Simulation summary

We ran BLYP on orthorhombic La3SnN (Imm2, orthorhombic) (remark: doubtful: it relaxed to a cell whose proportions differ from the given one's by over 8%) and found that its D(E) averaged from about 0.2 eV below to about 0.2 eV above E_F is 0.846 states/eV per atom.